[r2SCAN+rVV10 with HSE06 band edges] orthorhombic CaCl₂(010) deposited on rhombohedral Al₂O₃(0001): valence-band edge of the film above that of the substrate = 0.517 eV, conduction-band edge of the film above that of the substrate = -0.634 eV
[DFT (r2SCAN)] LuBi₃O₆ (space group R3̄, #148): formation enthalpy = -1.9 eV atom⁻¹
[r2SCAN+rVV10] fcc Rh(111) grown on orthorhombic YAlO₃(110), fit 3 (remark: this method failed a lab check: work of separation): work per unit area to separate the interface into two free surfaces = 1.24 J m-2
[r2SCAN+rVV10] monoclinic GeS₂(001) grown on antifluorite Li₂O(111): work per unit area to separate the interface into two free surfaces = 0.262 J m-2, minimum atom–atom distance between film and substrate = 2.51 Å, interface dipole potential = 0.391 eV
[DFT (r2SCAN)] aluminum fluoride oxide (space group Pnma, #62), (101) face: surface energy σ = 1.1 J m-2
[HSE06 + SOC] In₀.₁₂₅Al₀.₈₇₅As₀.₇₅P₀.₂₅/AlAs heterojunction, pseudomorphic on GaAs(110): conduction-band edge of the second layer above that of the first layer = 0.0213 eV, valence-band edge of the first layer above that of the second layer = 0.00931 eV, computed energy gap of the first layer = 1.94 eV, computed energy gap of the second layer = 1.97 eV
[r2SCAN+rVV10] hexagonal Pd₂Si(101̄0) grown on hexagonal GdInO₃(112̄0), fit 2: minimum atom–atom distance between film and substrate = 1.65 Å, interface dipole potential = 1.29 eV
[a dielectric-dependent hybrid + SOC] β-Ga1.25Al0.75O3/β-AlGaO3 heterojunction, pseudomorphic on β-Ga1.25Al0.75O3(001) (remark: this method failed a lab check: barrier for holes): valence-band edge of the first layer above that of the second layer = 0.0629 eV
[r2SCAN+rVV10] wolframite InNbO₄(010) grown on tetragonal BaWO₄(101): work per unit area to separate the interface into two free surfaces = 0.720 J m-2, minimum atom–atom distance between film and substrate = 2.21 Å, interface dipole potential = 1.82 eV
[r2SCAN+rVV10] cubic PrN(100) grown on cubic MgS(100), fit 2: work per unit area to separate the interface into two free surfaces = 0.557 J m-2, minimum atom–atom distance between film and substrate = 2.14 Å, interface dipole potential = -0.830 eV
[r2SCAN+rVV10] pyrochlore Ca₂Nb₂O₇(110) grown on orthorhombic GeSe(001): work per unit area to separate the interface into two free surfaces = 0.691 J m-2, minimum atom–atom distance between film and substrate = 1.80 Å
[r2SCAN+rVV10] hexagonal Ti₂GaC(0001) grown on fcc Ag(111): work per unit area to separate the interface into two free surfaces = 3.29 J m-2, minimum atom–atom distance between film and substrate = 2.63 Å, contact potential difference Φ(film) − Φ(substrate) = 0.305 eV
[r2SCAN+rVV10 with HSE06 band edges] orthorhombic LaScO₃(001) deposited on tetragonal CuInSe₂(110): valence-band edge of the film above that of the substrate = -2.18 eV, conduction-band edge of the film above that of the substrate = 2.92 eV
[r2SCAN+rVV10 with HSE06 band edges] rock-salt NdN(100) deposited on rhombohedral Al₂O₃(112̄3) (remark: 4f levels left out): valence-band edge of the film above that of the substrate = 3.08 eV, conduction-band edge of the film above that of the substrate = -4.62 eV
[r2SCAN+rVV10 with HSE06 band edges] cubic La₂O₃(110) deposited on perovskite CaSnO₃(001): valence-band edge of the film above that of the substrate = 0.468 eV, conduction-band edge of the film above that of the substrate = 1.17 eV
[r2SCAN+rVV10 with HSE06 band edges] orthorhombic BeSiN₂(100) deposited on TiO₂(101) [P4₂/mnm], fit 3: valence-band edge of the film above that of the substrate = 0.418 eV, conduction-band edge of the film above that of the substrate = 3.55 eV
[r2SCAN+rVV10 with HSE06 band edges] 1L-HfS₂ in contact with Nb(110) (remark: the sheet didn't stay whole; this method failed a lab check: a barrier's change between two contacts, against spectra): φ_Bn = 0.492 eV, φ_Bp = 1.56 eV
[r2SCAN+rVV10 with HSE06 band edges] orthorhombic Sr₃GeO(100) contacted by cubic LuMg(110) (remark: this method failed a lab check: a barrier's change between two metals on one substrate): φ_Bn = 0.822 eV, φ_Bp = -0.165 eV
[r2SCAN+rVV10] hexagonal Zr₃Al₃C₅(0001) grown on hexagonal Mg(0001), fit 2: work per unit area to separate the interface into two free surfaces = 1.58 J m-2, minimum atom–atom distance between film and substrate = 2.81 Å, contact potential difference Φ(film) − Φ(substrate) = -1.07 eV
[a dielectric-dependent hybrid + SOC] Y₀.₅La₀.₅ScO₃/PbSnO₃ heterojunction, pseudomorphic on BaTiO₃(001): valence-band edge of the first layer above that of the second layer = -0.394 eV, computed energy gap of the first layer = 6.32 eV, computed energy gap of the second layer = 3.18 eV
[DFT (r2SCAN)] TiNi₄P₂ (space group P4₂/mnm, #136): first-step magnesium uptake by weight of starting material = 2.5 %
[r2SCAN+rVV10 with HSE06 band edges] F-43m AlP(110) on Fdd2 Au2O3(110), fit 2: valence-band edge of the film above that of the substrate = 0.0944 eV, conduction-band edge of the film above that of the substrate = -0.141 eV
[r2SCAN+rVV10 with HSE06 band edges] monoclinic Ag₂SiS₃(001) contacted by cubic LaSe(100) (remark: this method failed a lab check: a barrier's change between two metals on one substrate): φ_Bn = -0.0138 eV, φ_Bp = 2.52 eV
[r2SCAN+rVV10] Cu₆InGe (space group P6̄m2, #187), (101̄0) face: surface energy σ = 1.3 J m-2
[HSE06 + SOC] Zn0.3125Cd0.6875Se/Zn0.25Cd0.4375Mg0.3125S0.1875Se0.8125 on InP(001): conduction-band edge of the second layer above that of the first layer = 0.341 eV, valence-band edge of the first layer above that of the second layer = 0.357 eV, computed energy gap of the first layer = 1.56 eV, computed energy gap of the second layer = 2.25 eV
[hybrid DFT (HSE06)] chalcopyrite GaAlAs2 (space group I-42d): computed minimum direct band gap = 2.07 eV, computed band gap with SOC = 1.95 eV
[r2SCAN+rVV10] hexagonal NdGa₂(101̄2) grown on tetragonal Cu₂CdSiTe₄(001): minimum atom–atom distance between film and substrate = 2.44 Å, interface dipole potential = -1.83 eV
[HSE06 + SOC] GaSb/In₀.₁₂₅Al₀.₆₂₅Ga₀.₂₅Sb heterojunction, pseudomorphic on AlSb(001): conduction-band edge of the second layer above that of the first layer = 0.533 eV, valence-band edge of the first layer above that of the second layer = 0.290 eV, computed energy gap of the first layer = 0.466 eV, computed energy gap of the second layer = 1.29 eV
[r2SCAN+rVV10 with HSE06 band edges] rhombohedral Ga₃PO₇(112̄0) contacted by hexagonal NbSi₂(101̄0) (remark: this method failed a lab check: a barrier's change between two metals on one substrate): φ_Bn = 0.884 eV, φ_Bp = 4.58 eV
[r2SCAN+rVV10 with HSE06 band edges] rhombohedral KHoS₂(0001) deposited on monoclinic Al₂O₃(100) (remark: 4f levels left out): valence-band edge of the film above that of the substrate = 5.42 eV, conduction-band edge of the film above that of the substrate = 1.96 eV
[r2SCAN+rVV10] Im-3m Na(110) on Pbcn Rh2O3(001) (remark: this method failed a lab check: work of separation): work per unit area to separate the interface into two free surfaces = 2.26 J m-2
[r2SCAN+rVV10 with HSE06 band edges] 1L-α-In₂Se₃ (tetrahedral In down) in contact with RuAl(110) (remark: the sheet didn't stay whole; this method failed a lab check: a barrier's change between two contacts, against spectra): φ_Bn = 0.132 eV, φ_Bp = 1.41 eV